At the r²SCAN level, TaV2Si6 in C222 (at 2.5 GPa) shows a longest distance from Ta to its first shell of neighbours of 2.692 Å and a change in volume of -1.290 %.

According to r²SCAN, TaNb2Co2Al7 in Cm (-0.75% uniaxial strain along [010]) has a longest distance from Ta to its first shell of neighbours of 2.884 Å and a mean transverse strain of 0.138 %.

According to r²SCAN, Pd6NbTa in P2_1/m, no. 11 (at a pressure of 4 GPa) has a longest distance from Ta to its first shell of neighbours of 2.810 Å and a change in volume of -1.715 %.

According to r²SCAN, Ta4HfC3N in Cm, no. 8 (uniaxially strained by +1% along [100]) has a longest distance from Ta to its first shell of neighbours of 2.277 Å and a mean transverse strain of -0.244 %.

According to r²SCAN, Ru5Nb4Ta in P2/m, no. 10 (uniaxially strained by +1.6% along [001]) has a longest distance from Ta to its first shell of neighbours of 2.653 Å and a mean transverse strain of -0.540 %.

According to r²SCAN, Ta3Mo5 in Imm2 (+1% biaxial strain in the (100) plane) has a longest distance from Ta to its first shell of neighbours of 3.275 Å and a strain normal to the (100) plane of -0.652 %.

According to HSE, B-tantalum pentoxide (uniaxially strained by +0.75% along [100]) has a longest distance from Ta to its first shell of neighbours of 2.139 Å and a mean transverse strain of -0.216 %.

According to r²SCAN, RhTa5 in Cmmm, no. 65 has a longest distance from Ta to its first shell of neighbours of 3.277 Å.

According to r2SCAN+D3(BJ), 1T'-TaTe2 in C2/m (+1.5% biaxial strain in the (100) plane) has a longest distance from Ta to its first shell of neighbours of 2.910 Å and a strain normal to the (100) plane of -1.388 %.

At the r²SCAN level, TaTiSi3C5 in Cm (-1% uniaxial strain along [001]) shows a longest distance from Ta to its first shell of neighbours of 2.070 Å and a mean transverse strain of 0.239 %.

According to r²SCAN, W2TaZrC4 in C2/m, no. 12 (at a pressure of 3 GPa) has a longest distance from Ta to its first shell of neighbours of 2.277 Å and a change in volume of -0.919 %.

According to GGA-PBEsol, TaVO5 in Pmc21 has a longest distance from Ta to its first shell of neighbours of 2.027 Å.

At the HSE level, InTaO4 (indium tantalate) in Cmcm, no. 63 shows a longest distance from Ta to its first shell of neighbours of 1.899 Å.

At the GGA-PBEsol level, Ta3Hf2Cr3C8 in P2/m, no. 10 (uniaxially strained by +3% along [001]) shows a longest distance from Ta to its first shell of neighbours of 2.226 Å and a mean transverse strain of -0.715 %.

According to r²SCAN, orthorhombic lanthanum tantalate (uniaxially strained by +3% along [100]) has a longest distance from Ta to its first shell of neighbours of 2.066 Å and a mean transverse strain of -0.957 %.

At the r²SCAN level, Ta2CoIrGe2 in Pmc21 (+1.2% biaxial strain in the (100) plane) shows a longest distance from Ta to its first shell of neighbours of 3.424 Å and a strain normal to the (100) plane of -1.322 %.

At the HSE level, TaSrNO2 in Pmc2_1, no. 26 (uniaxially strained by -1% along [010]) shows a longest distance from Ta to its first shell of neighbours of 2.218 Å and a mean transverse strain of 0.224 %.

At the r²SCAN level, Al2TaC2 in Immm (at 4.5 GPa) shows a longest distance from Ta to its first shell of neighbours of 2.170 Å and a change in volume of -2.223 %.

According to r2SCAN+rVV10, WNbTa2Se8 in Pmm2, no. 25 ((010) plane strained biaxially by +1.5%) has a longest distance from Ta to its first shell of neighbours of 2.621 Å and a strain normal to the (010) plane of -0.489 %.

At the r²SCAN level, TaY3O7 in Cmcm, no. 63 ((010) plane strained biaxially by -1%) shows a longest distance from Ta to its first shell of neighbours of 1.982 Å and a strain normal to the (010) plane of 0.702 %.

According to r²SCAN, Ta9Ir in C2/m (+1% uniaxial strain along [010]) has a longest distance from Ta to its first shell of neighbours of 3.315 Å and a mean transverse strain of -0.347 %.

According to HSE, In6TaVO8 in Pmm2 (+0.8% biaxial strain in the (001) plane) has a longest distance from Ta to its first shell of neighbours of 1.873 Å and a strain normal to the (001) plane of -1.119 %.

According to r2SCAN+D3(BJ), Pt2TaSe3Te3 in Cm, no. 8 (at a pressure of 4 GPa) has a longest distance from Ta to its first shell of neighbours of 2.811 Å and a change in volume of -8.822 %.

According to r²SCAN, MoTa2Nb4 in C2/m (at 9 GPa) has a longest distance from Ta to its first shell of neighbours of 3.303 Å and a change in volume of -4.190 %.